compound, space group, case, functional, result
Mn2AsF, I212121, -, r²SCAN, density 5.04 g/cm³; energy relative to the most stable decomposition products 179 meV atom⁻¹; atomisation energy per atom 3.73 eV atom⁻¹
Nb2CuZn3Ga2, Fmmm, (111) surface, r²SCAN, specific surface energy 1.95 J/m²
Hf4Zr6Rh9AuPb2Bi8, No. 81, -, r²SCAN, density 11.25 g/cm³; energy relative to the most stable decomposition products 27 meV atom⁻¹; atomisation energy per atom 5.26 eV atom⁻¹
(11-20) thallium triiodide surface, No. 165, -, r2SCAN+rVV10, specific surface energy 0.22 J/m²
K6Mg3As4S12, No. 215, -, HSE, computed lowest direct bandgap 2.64 eV; density 1.85 g/cm³; energy relative to the most stable decomposition products 189 meV atom⁻¹
Au4Zn3Al, No. 166, -, r²SCAN, heat of formation -0.24 eV atom⁻¹
Cs6Ta5ReOCl4F30, No. 1, -, r2SCAN+rVV10, density 4.78 g/cm³; energy relative to the most stable decomposition products 38 meV atom⁻¹; atomisation energy per atom 5.12 eV atom⁻¹
TlLa2NbMo2O12, No. 2, -, G₀W₀@r2SCAN (with r2SCAN's spin-orbit coupling added), computed G₀W₀+SOC gap difference Eg(direct) − Eg(fundamental) 0.10 eV